Calculated properties

We ran PBEsol on NbNaS2 (P6_3/mmc) and found that its shear modulus (Hill average) is 52.94 GPa, its Young's modulus (Hill average) is 131.0 GPa, its elastic constant C11 is 173.2 GPa, its elastic constant C12 is 52.03 GPa and its elastic constant C13 is 39.49 GPa.